formula, space group, system, theory, mean distance to the nearest neighbour [Å], mean distance from the As site to its 4 nearest neighbours [Å]
In3AlN2As2, No. 25, constrained to the In3AlN2P2 lattice, r2SCAN, 2.180, 2.481